First-principles data

With DFT-r2SCAN, we obtain for La6YTh [Fm-3m, no. 225] a total DOS at the Fermi energy of 1.75 per eV per atom.

With DFT-r2SCAN, we obtain for LaYb [Pm-3m, no. 221] a total DOS at the Fermi energy of 1.411 per eV per atom.

Calculations on YCuSi [P-6m2, no. 187] with DFT-r2SCAN yield a total DOS at the Fermi energy of 0.504 per eV per atom.

Calculations on RbHg2 [Imma] with DFT-r2SCAN yield a total DOS at the Fermi energy of 0.539 per eV per atom.

Calculations on Hf3BN [R-3m, no. 166] with DFT-r2SCAN yield a total DOS at the Fermi energy of 0.64 per eV per atom.